Crystal, Symmetry, System, Functional, Result
La3GeSeS, No. 5, -, GGA-PBEsol, DOS near EF (about ±0.4 eV) 0.386 states/eV per atom; Γ-point frequency of the computational cell's topmost phonon branch 225.6 cm^-1; La3GeSe2–La3GeS2 mixing energy (Immm endmembers as reference) 4.501 meV per atom
Fe8B3C, P422, -, GGA-PBEsol, DOS near EF (about ±0.4 eV) 0.875 states/eV per atom; spin polarization around the Fermi energy -9.15 %; maximum local spin moment 1.723 μB
In2AlGaAs4, No. 10, -, HSE, DOS near EF (about ±0.4 eV) 0.230 states/eV per atom; Γ-point frequency of the computational cell's topmost phonon branch 279.0 cm^-1
Nb3WSSe7, No. 156, -, HSE06+D3(BJ), DOS near EF (about ±0.4 eV) 0.448 states/eV per atom
CrNb2CN2, Immm, +3% biaxial strain in the (010) plane, LDA, DOS near EF (about ±0.4 eV) 0.498 states/eV per atom; maximum local spin moment 2.220 μB
Rh3Pt3Au2Zn4, I4/mmm, -2.4% uniaxial strain along [001], r2SCAN+SOC, DOS near EF (about ±0.4 eV) 0.650 states/eV per atom
SnCo2Zr, No. 139, -, HISS, DOS near EF (about ±0.4 eV) 0.307 states/eV per atom; spin polarization around the Fermi energy -45.45 %; maximum local spin moment 1.618 μB
CrMnTaS6, No. 8, -, optB86b-vdW, DOS near EF (about ±0.4 eV) 0.317 states/eV per atom; spin polarization around the Fermi energy 23.89 %; maximum local spin moment 2.942 μB
Al10TiW, No. 149, -, GGA-PBEsol, DOS near EF (about ±0.4 eV) 0.514 states/eV per atom; isotropic shear modulus μ (Hill approximation) 71.29 GPa; Young's modulus (Voigt–Reuss–Hill average) 177.0 GPa; elastic constant C11 194.2 GPa; elastic constant C12 79.17 GPa; elastic constant C13 63.27 GPa
Bi6ZrHf2Ca3, No. 12, -, r²SCAN, DOS near EF (about ±0.4 eV) 0.242 states/eV per atom; Γ-point frequency of the computational cell's topmost phonon branch 178.8 cm^-1; CaZrBi2–CaHfBi2 mixing energy (R-3m endmembers as reference) -0.005 meV per atom
Ca2NiAuIn4, Amm2, -, GGA-PBEsol, DOS near EF (about ±0.4 eV) 0.411 states/eV per atom; isotropic shear modulus μ (Hill approximation) 32.72 GPa; Young's modulus (Voigt–Reuss–Hill average) 84.17 GPa; Γ-point frequency of the computational cell's topmost phonon branch 191.8 cm^-1; CaNiIn2–CaAuIn2 mixing energy (Cmcm endmembers as reference) 7.446 meV per atom; Poisson's ratio νH in the Hill approximation 0.286
NiSi2, No. 225, -, HSE, DOS near EF (about ±0.4 eV) 0.231 states/eV per atom